DFT results

crystal, case, functional, remark, Bader charge of the reacting Si atom at the transition state [e], Bader charge of the reacting O atom at the transition state [e], Bader charge of the reacting F atom at the transition state [e], Bader charge of the reacting H atom at the transition state [e]
a-SiO2 (1.4 free OH nm⁻²), "etch step (*O)3SiF + HF(g) → (*O)2SiF2 + *OH (HF breaking the Si-O back bond), at the Si that starts bonded to F at 1.58, O at 1.63, O at 1.63 and O at 1.65 Å, whose 1.65 Å bond breaks, 1.45 nm² cell", r2SCAN+rVV10, "one patch of a glass that a learned potential made; one site of one small amorphous model; other bonds change too; the surface is metastable, as it has a lower form; charges from the smooth valence density", 3.25, -1.54, -0.79, 0.70